First-principles data

We ran r2SCAN on HSE06 geometries on Hf on Al's site next to N on O's site in alpha-Al2O3 (R-3c) (charge +1, spin 1/2, about C1 symmetry, nucleus: O with 4 Al at 1.85 to 2.02 Å, 2.62 Å from the atom with the most spin) and found that its ¹⁷O NQCC is 2.18 MHz and its N↑ − N↓ in the atom's Voronoi cell is 0.049 electrons.